Formula	Symmetry	Theory	Result
Ag3Mg2S6Sn	C2/m, No. 12	r2SCAN meta-GGA	EFG V_zz (Mg) 0.65 ×10²¹ V/m²; Mg-site field-gradient asymmetry parameter 0.31; absolute value of the nuclear quadrupole coupling constant of magnesium 3.11 MHz; highest pure quadrupole resonance frequency of magnesium 0.916 MHz; EFG V_zz (Sn) 0.01 ×10²¹ V/m²
Y2Pd6Sn	P-3m1	r2SCAN meta-GGA	EFG V_zz (Y) 1.82 ×10²¹ V/m²; Y-site field-gradient asymmetry parameter 0.00; EFG V_zz (Pd) -7.92 ×10²¹ V/m²; Pd-site field-gradient asymmetry parameter 0.39; absolute value of the nuclear quadrupole coupling constant of palladium 126 MHz; highest pure quadrupole resonance frequency of palladium 36.8 MHz
Bi6MgO16S2	C2, No. 5	r2SCAN meta-GGA	EFG V_zz (Mg) -4.40 ×10²¹ V/m²; Mg-site field-gradient asymmetry parameter 0.10; absolute value of the nuclear quadrupole coupling constant of magnesium 21.2 MHz; highest pure quadrupole resonance frequency of magnesium 6.33 MHz; EFG V_zz (S) -2.34 ×10²¹ V/m²; S-site field-gradient asymmetry parameter 0.51
VO2	Pbca	r²SCAN+U	EFG V_zz (V) 3.09 ×10²¹ V/m²; V-site field-gradient asymmetry parameter 0.32; absolute value of the nuclear quadrupole coupling constant of vanadium 3.89 MHz; highest pure quadrupole resonance frequency of vanadium 0.825 MHz
CoFe7O24Sr8	Pm-3m, No. 221	r²SCAN+U	EFG V_zz (Sr) -0.22 ×10²¹ V/m²; Sr-site field-gradient asymmetry parameter 0.18; absolute value of the nuclear quadrupole coupling constant of strontium 1.66 MHz; highest pure quadrupole resonance frequency of strontium 0.276 MHz; EFG V_zz (Co) -19.3 ×10²¹ V/m²; Co-site field-gradient asymmetry parameter 0.00
Bi3Ge2La6Te	C2/m, No. 12	r²SCAN+rVV10	EFG V_zz (Te) -1.58 ×10²¹ V/m²; Te-site field-gradient asymmetry parameter 0.52
Mg2Hf4Zr	Cmmm	r2SCAN meta-GGA	EFG V_zz (Mg) -0.81 ×10²¹ V/m²; Mg-site field-gradient asymmetry parameter 0.98; absolute value of the nuclear quadrupole coupling constant of magnesium 3.90 MHz; highest pure quadrupole resonance frequency of magnesium 1.04 MHz; EFG V_zz (Zr) -3.44 ×10²¹ V/m²; Zr-site field-gradient asymmetry parameter 0.15
Cl6CuNa2Rh	R3, No. 146	r2SCAN meta-GGA	EFG V_zz (Cu) -0.72 ×10²¹ V/m²; Cu-site field-gradient asymmetry parameter 0.00; absolute value of the nuclear quadrupole coupling constant of copper 3.82 MHz; highest pure quadrupole resonance frequency of copper 1.91 MHz; EFG V_zz (Rh) -0.54 ×10²¹ V/m²; Rh-site field-gradient asymmetry parameter 0.00
Bi2GdIO4	P4/mmm, No. 123	r2SCAN meta-GGA	EFG V_zz (I) 12.2 ×10²¹ V/m²; I-site field-gradient asymmetry parameter 0.00; absolute value of the nuclear quadrupole coupling constant of iodine 203 MHz; highest pure quadrupole resonance frequency of iodine 60.9 MHz
Au3CaGe	P4/nmm, No. 129	r2SCAN meta-GGA	EFG V_zz (Ca) 0.95 ×10²¹ V/m²; Ca-site field-gradient asymmetry parameter 0.00; absolute value of the nuclear quadrupole coupling constant of calcium 0.933 MHz; highest pure quadrupole resonance frequency of calcium 0.200 MHz; EFG V_zz (Ge) 1.68 ×10²¹ V/m²; Ge-site field-gradient asymmetry parameter 0.00
AgCu2Y2	Cmmm, No. 65	r2SCAN meta-GGA	EFG V_zz (Y) 1.21 ×10²¹ V/m²; Y-site field-gradient asymmetry parameter 0.28; EFG V_zz (Cu) 5.60 ×10²¹ V/m²; Cu-site field-gradient asymmetry parameter 0.47; absolute value of the nuclear quadrupole coupling constant of copper 29.8 MHz; highest pure quadrupole resonance frequency of copper 15.4 MHz
Br3FrRb2	P-3m1, No. 164	r²SCAN+rVV10	EFG V_zz (Fr) -10.9 ×10²¹ V/m²; Fr-site field-gradient asymmetry parameter 0.00; EFG V_zz (Rb) 0.72 ×10²¹ V/m²; Rb-site field-gradient asymmetry parameter 0.00; absolute value of the nuclear quadrupole coupling constant of rubidium 2.33 MHz; highest pure quadrupole resonance frequency of rubidium 1.16 MHz
CuRh2Y2	Immm, No. 71	r2SCAN meta-GGA	EFG V_zz (Y) -5.04 ×10²¹ V/m²; Y-site field-gradient asymmetry parameter 0.90; EFG V_zz (Rh) 14.2 ×10²¹ V/m²; Rh-site field-gradient asymmetry parameter 0.80; EFG V_zz (Cu) 6.69 ×10²¹ V/m²; Cu-site field-gradient asymmetry parameter 0.15
Hf2O6Ti	P4_2/mnm, No. 136	r2SCAN meta-GGA	EFG V_zz (Hf) 15.5 ×10²¹ V/m²; Hf-site field-gradient asymmetry parameter 0.75; absolute value of the nuclear quadrupole coupling constant of hafnium 1260 MHz; highest pure quadrupole resonance frequency of hafnium 254 MHz; EFG V_zz (Ti) -1.95 ×10²¹ V/m²; Ti-site field-gradient asymmetry parameter 0.45
MnNb2Si2	P4/mbm, No. 127	r2SCAN meta-GGA	EFG V_zz (Nb) -1.96 ×10²¹ V/m²; Nb-site field-gradient asymmetry parameter 0.62; absolute value of the nuclear quadrupole coupling constant of niobium 15.2 MHz; highest pure quadrupole resonance frequency of niobium 2.45 MHz; EFG V_zz (Mn) -0.36 ×10²¹ V/m²; Mn-site field-gradient asymmetry parameter 0.00
C2LuNaO6	C2/c, No. 15	r2SCAN meta-GGA	EFG V_zz (Na) -0.74 ×10²¹ V/m²; Na-site field-gradient asymmetry parameter 0.86; absolute value of the nuclear quadrupole coupling constant of sodium 1.87 MHz; highest pure quadrupole resonance frequency of sodium 1.05 MHz; EFG V_zz (Lu) 8.74 ×10²¹ V/m²; Lu-site field-gradient asymmetry parameter 0.54
Cu6In6La	Immm, No. 71	r2SCAN meta-GGA	EFG V_zz (La) -2.69 ×10²¹ V/m²; La-site field-gradient asymmetry parameter 0.59; absolute value of the nuclear quadrupole coupling constant of lanthanum 13.4 MHz; highest pure quadrupole resonance frequency of lanthanum 2.76 MHz
MnPd6Zr	P4/mmm, No. 123	r2SCAN meta-GGA	EFG V_zz (Zr) -0.67 ×10²¹ V/m²; Zr-site field-gradient asymmetry parameter 0.00; absolute value of the nuclear quadrupole coupling constant of zirconium 2.87 MHz; highest pure quadrupole resonance frequency of zirconium 0.862 MHz; EFG V_zz (Mn) 0.28 ×10²¹ V/m²; Mn-site field-gradient asymmetry parameter 0.00
BaCu4P2Sb	P4/mmm, No. 123	r2SCAN meta-GGA	EFG V_zz (P) 1.95 ×10²¹ V/m²; P-site field-gradient asymmetry parameter 0.00
C38H30S2	P-1, No. 2	r²SCAN+rVV10	EFG V_zz (S) -19.9 ×10²¹ V/m²; S-site field-gradient asymmetry parameter 0.94; absolute value of the nuclear quadrupole coupling constant of sulfur 33.3 MHz; highest pure quadrupole resonance frequency of sulfur 19.0 MHz
La2NiIrGe4	Amm2	r2SCAN meta-GGA	EFG V_zz (Ni) -1.90 ×10²¹ V/m²; Ni-site field-gradient asymmetry parameter 0.81; absolute value of the nuclear quadrupole coupling constant of nickel 7.46 MHz; highest pure quadrupole resonance frequency of nickel 4.12 MHz
AgBiSnTe3	P2_1/m, No. 11	r²SCAN+rVV10	EFG V_zz (Sn) 6.90 ×10²¹ V/m²; Sn-site field-gradient asymmetry parameter 0.23
BaTiS3	Cmc21	r2SCAN meta-GGA	EFG V_zz (Ba) 5.13 ×10²¹ V/m²; Ba-site field-gradient asymmetry parameter 0.18; absolute value of the nuclear quadrupole coupling constant of barium 29.2 MHz; highest pure quadrupole resonance frequency of barium 14.7 MHz; EFG V_zz (Ti) -2.55 ×10²¹ V/m²; Ti-site field-gradient asymmetry parameter 0.79
AlFe14Mo	Cmmm, No. 65	r2SCAN meta-GGA	EFG V_zz (Mo) -3.06 ×10²¹ V/m²; Mo-site field-gradient asymmetry parameter 0.82; absolute value of the nuclear quadrupole coupling constant of molybdenum 1.63 MHz; highest pure quadrupole resonance frequency of molybdenum 0.444 MHz; EFG V_zz (Al) 0.63 ×10²¹ V/m²; Al-site field-gradient asymmetry parameter 0.67
Cs2I6LaLi	P-3m1, No. 164	r²SCAN+rVV10	EFG V_zz (Cs) 1.43 ×10²¹ V/m²; Cs-site field-gradient asymmetry parameter 0.00; absolute value of the nuclear quadrupole coupling constant of cesium 0.119 MHz; highest pure quadrupole resonance frequency of cesium 0.025 MHz; EFG V_zz (Li) 0.031 ×10²¹ V/m²; Li-site field-gradient asymmetry parameter 0.00
Al2Br8Cd	C2/m, No. 12	r²SCAN+rVV10	EFG V_zz (Cd) 2.98 ×10²¹ V/m²; Cd-site field-gradient asymmetry parameter 0.93; EFG V_zz (Al) -1.38 ×10²¹ V/m²; Al-site field-gradient asymmetry parameter 0.48; absolute value of the nuclear quadrupole coupling constant of aluminum 4.90 MHz; highest pure quadrupole resonance frequency of aluminum 1.41 MHz
BaSbSn2Sr	Imm2, No. 44	r²SCAN+rVV10	EFG V_zz (Ba) 6.03 ×10²¹ V/m²; Ba-site field-gradient asymmetry parameter 0.27; absolute value of the nuclear quadrupole coupling constant of barium 34.4 MHz; highest pure quadrupole resonance frequency of barium 17.4 MHz; EFG V_zz (Sr) 4.54 ×10²¹ V/m²; Sr-site field-gradient asymmetry parameter 0.35
Ca2HfVO6	P21/c	r²SCAN+U	EFG V_zz (Ca) -2.38 ×10²¹ V/m²; Ca-site field-gradient asymmetry parameter 0.19; absolute value of the nuclear quadrupole coupling constant of calcium 2.35 MHz; highest pure quadrupole resonance frequency of calcium 0.501 MHz; EFG V_zz (Hf) 14.3 ×10²¹ V/m²; Hf-site field-gradient asymmetry parameter 0.23
AgLa3Se7Si	P6_3, No. 173	r2SCAN meta-GGA	EFG V_zz (Si) -0.86 ×10²¹ V/m²; Si-site field-gradient asymmetry parameter 0.00
FrAlPo2	C2/c	r²SCAN+rVV10	EFG V_zz (Po) -62.8 ×10²¹ V/m²; Po-site field-gradient asymmetry parameter 0.09
VNi6Zn5	Cmmm	r2SCAN meta-GGA	EFG V_zz (V) -0.62 ×10²¹ V/m²; V-site field-gradient asymmetry parameter 0.17; absolute value of the nuclear quadrupole coupling constant of vanadium 0.777 MHz; highest pure quadrupole resonance frequency of vanadium 0.166 MHz
B14NiSc4	P4/mnc, No. 128	r2SCAN meta-GGA	EFG V_zz (Sc) -2.24 ×10²¹ V/m²; Sc-site field-gradient asymmetry parameter 0.21; absolute value of the nuclear quadrupole coupling constant of scandium 11.9 MHz; highest pure quadrupole resonance frequency of scandium 2.54 MHz; EFG V_zz (Ni) 4.68 ×10²¹ V/m²; Ni-site field-gradient asymmetry parameter 0.00